We ran PBEsol on orthorhombic Si$_{4}$TaTi$_{2}$Zr (Pmmm) (at 8 GPa) and found that its lattice constant a is 3.585 Å, its lattice constant b is 4.312 Å, its lattice constant c is 7.531 Å, its density is 6.850 g/cm³, its mean distance to the nearest neighbour is 2.584 Å and its shortest distance from Si to its first shell of neighbours is 2.568 Å.
When VWSi4 (C2/m) is calculated with PBEsol, the formation energy is -0.5 eV/atom.